Computed values

Formula  System  Theory  Combined IAO charge of all outer-sphere H2O molecules [e]
[Ni(C2H2N3)(C2H3N3)(H2O)4]⁺ dissolved in water  octahedral, triplet, ligand bound by 2 ring N, protonated at ring N; ligand, in any protonation state: 1,2,4-triazole  ωB97M-V/SMD//B3LYP-D4 with 12 explicit outer waters  0.09